Simulation summary

One H2O molecule in PSG with a 1:8 P:Si atomic ratio (modeled as Si32P4O74) (lowest-energy interstitial site of one cell, centre 2.3 Å from the nearest pristine host atom, shortest contact with the host H···O 2.00 Å) was studied in r²SCAN+rVV10 (remark: not checked against measurements; the glass is a bond-switching model), where its insertion energy (from the gas phase, negative when bound) equals -0.61 eV and its zero-point energy correction to the solution energy equals 0.13 eV.
the aqueous cleavage of the B-O bond of [B(OH)F2-OSiH3]⁻ (a cluster model of borosilicate glass) by water (helped by H3PO4) (microsolvated by 3 additional H2O, c(etchant) = 1 mol/L, dissociative path) was studied in PBE0-D3(BJ)/SMD//B3LYP-D4 (remark: this method missed its lab check; no saddle was found, so a constrained structure stands in for it; in ωB97M-V/SMD it lies below a neighboring minimum, so is no barrier from that side), where its Gibbs free energy change ΔG on going from the separated reactants to the second TS (B–O bond formation) at 25 °C equals 46.8 kJ/mol.
An O atom (bonded to 4 Zr at 2.05 to 2.50 Å; 4.4 Å into the amorphous ZrO2 from the electrode's outer plane) in a stack of metal-insulator-metal stack (amorphous ZrO2, TiN(001) electrodes) was studied in LAK ΔSCF on r²SCAN geometries (remark: atoms' shifts narrowly missed their lab check; one small model of the interface; the stack has a lower, rebuilt form; the shift's zero is unsure by a few tenths of an eV), where its O 1s binding energy shift relative to the average in amorphous ZrO2 at 3 to 5.5 Å from the metal equals -0.34 eV.
Within rev-vdW-DF2, SiI2N(C(CH3)(NCH3))(CH3) adsorbed on Co/Si-terminated CoSi(100) is found to have a net QTAIM charge on the adsorbate of -0.27 e, a ΔΦ upon adsorption (1 adsorbate per 1.17 nm²) of -1.12 eV and an ω_max of the adsorbate (harmonic) of 3054 1/cm.